{"formula": "bare (-111) surface of monoclinic HfO2", "case": "C atom (bonded to 2 H and 2 C) of intact adsorbed EtCOOH, coverage 0.76 per nm²", "xc": "r2SCAN on r2SCAN+rVV10 geometries", "remark": "at best metastable, as a reacted form is lower; a bond of the surface opens", "Q_Bader of C (ground state) [e]": 0.11, "final-state partial charge on C from Bader analysis, including the charge of the core hole [e]": -1.05, "change in adsorbate Bader electron population from the ground state to the core-hole state (overestimates electron transfer)": 0.21}